Calculated properties

Task: estimate the SevenNet-0 (machine-learned potential) result for TiMnO4 (P2/c) (remark: not the ground state).
Answer: lowest optical phonon at the zone centre (negative if imaginary) 109.3 cm⁻¹

Task: estimate the GGA-PBEsol result for Zr4SnC2Se (No. 187).
Answer: lowest optical phonon at the zone centre (negative if imaginary) 77.29 cm⁻¹